DFT results

Q: What does r²SCAN+rVV10 give for GeSiS3 in P21?
A: The mass per unit volume is 2.72 g/cm3 and the atomization energy per atom is 4.13 eV per atom.